Simulation summary

[r2SCAN+U] Y2NiPtO6 (P2_1/c): C11 = 258 GPa, C12 = 166 GPa, C13 = 122 GPa, C22 = 321 GPa, C23 = 155 GPa, C33 = 270 GPa
[r2SCAN] YHfF7 (P2_1): C11 = 98.6 GPa, C12 = 57.8 GPa, C13 = 25.5 GPa, C22 = 71.2 GPa, C23 = 17.9 GPa, C33 = 138 GPa
[r2SCAN] La5Ni2Pd5 (C2/m): C44 = 18.8 GPa, C55 = 23.8 GPa, C66 = 12.1 GPa, C15 = 9.9 GPa, C25 = 2.8 GPa, C35 = -2.7 GPa
[r2SCAN+rVV10] C14H26N2O8 (C2): C44 = 6.6 GPa, C55 = 15.7 GPa, C66 = 7.2 GPa, C15 = 9.8 GPa, C25 = 3.2 GPa, C35 = 3.5 GPa
[r2SCAN+rVV10] Sr2TeSe (R-3m): C11 = 74.2 GPa, C12 = 20.7 GPa, C13 = 28.4 GPa, C33 = 66.9 GPa, C44 = 35.2 GPa, C14 = 10.7 GPa
[r2SCAN] HfIrPd2 (P4/mmm): C11 = 334 GPa, C12 = 192 GPa, C13 = 162 GPa, C33 = 333 GPa, C44 = 125 GPa, C66 = 135 GPa
[r2SCAN] potassium tetrafluorochlorate (KClF4) (I4/mcm): C11 = 29.8 GPa, C12 = 21.2 GPa, C13 = 20.3 GPa, C33 = 40.0 GPa, C44 = 10.1 GPa, C66 = 12.1 GPa
[r2SCAN+rVV10] Ag2InTe3 (Cc): C46 = -2.6 GPa
[r2SCAN] Ga2SeS2 (Cc): C11 = 59.9 GPa, C12 = 16.8 GPa, C13 = 16.2 GPa, C22 = 54.8 GPa, C23 = 22.5 GPa, C33 = 102 GPa
[r2SCAN+rVV10] Ca(O2)2 (P2/m): C44 = 2.7 GPa, C55 = 11.7 GPa, C66 = 48.3 GPa, C15 = 1.8 GPa, C25 = -0.1 GPa, C35 = -3.9 GPa
[r2SCAN+rVV10] C10H2N4O8Pb3 (C2/c): C11 = 25.2 GPa, C12 = 15.7 GPa, C13 = 23.6 GPa, C22 = 29.5 GPa, C23 = 17.6 GPa, C33 = 74.0 GPa
[r2SCAN] lithium yttrium polyphosphate (LiYP4O12) (C2/c): C44 = 23.1 GPa, C55 = 38.4 GPa, C66 = 37.0 GPa, C15 = 12.8 GPa, C25 = -1.8 GPa, C35 = 14.0 GPa